Calculated properties

HSE06 hybrid DFT run on caesium tantalate (CsTaO3) (space group #12) finished: theoretical VBM–CBM gap = 5.0 eV